Simulation summary

r2SCAN predicts that LaFe₂Ge₂ [No. 139] has a 5d-projected local density of states at the Fermi level per eV per lanthanum atom of 0.39, a 4f-projected local density of states at the Fermi level per eV per lanthanum atom of 0.082, a 3d-projected local density of states at the Fermi level per eV per iron atom of 0.87, a 4s-projected local density of states at the Fermi level per eV per germanium atom of 0.017 and a 4p-projected local density of states at the Fermi level per eV per germanium atom of 0.18.

r2SCAN gives Zr₃RhPdAuZn₃ [No. 174] a 4d-projected local density of states at the Fermi level per eV per zirconium atom of 0.87, a 4d-projected local density of states at the Fermi level per eV per rhodium atom of 0.20, a 4d-projected local density of states at the Fermi level per eV per palladium atom of 0.13, a 5d-projected local density of states at the Fermi level per eV per gold atom of 0.064 and a 3d-projected local density of states at the Fermi level per eV per zinc atom of 0.008.

r2SCAN+rVV10 predicts that Sr₂CaLaS₄ [No. 10] has a 4d-projected local density of states at the Fermi level per eV per strontium atom of 0.30, a 3d-projected local density of states at the Fermi level per eV per calcium atom of 0.21, a 5d-projected local density of states at the Fermi level per eV per lanthanum atom of 0.83, a 4f-projected local density of states at the Fermi level per eV per lanthanum atom of 0.098 and a 3p-projected local density of states at the Fermi level per eV per sulfur atom of 0.031.

r2SCAN predicts that Ca₅Pt₂Au [No. 140] has a 3d-projected local density of states at the Fermi level per eV per calcium atom of 0.42, a 5d-projected local density of states at the Fermi level per eV per platinum atom of 0.11 and a 5d-projected local density of states at the Fermi level per eV per gold atom of 0.037.

r2SCAN gives SrFeAl9 [P63/mmc] a 4d-projected local density of states at the Fermi level per eV per strontium atom of 0.14, a 3d-projected local density of states at the Fermi level per eV per iron atom of 0.41 and a 3p-projected local density of states at the Fermi level per eV per aluminum atom of 0.22.

r2SCAN predicts that Y3Zn4Ga2 [C2/m] has a 4d-projected local density of states at the Fermi level per eV per yttrium atom of 1.15, a 3d-projected local density of states at the Fermi level per eV per zinc atom of 0.018, a 4s-projected local density of states at the Fermi level per eV per gallium atom of 0.011 and a 4p-projected local density of states at the Fermi level per eV per gallium atom of 0.32.

r2SCAN predicts that Sc₂Co₃Ga₅ [No. 72] has a 3d-projected local density of states at the Fermi level per eV per scandium atom of 0.38, a 3d-projected local density of states at the Fermi level per eV per cobalt atom of 0.52, a 4s-projected local density of states at the Fermi level per eV per gallium atom of 0.016 and a 4p-projected local density of states at the Fermi level per eV per gallium atom of 0.18.

r2SCAN gives RhAuZn₄ [No. 71] a 4d-projected local density of states at the Fermi level per eV per rhodium atom of 0.43, a 5d-projected local density of states at the Fermi level per eV per gold atom of 0.062 and a 3d-projected local density of states at the Fermi level per eV per zinc atom of 0.004.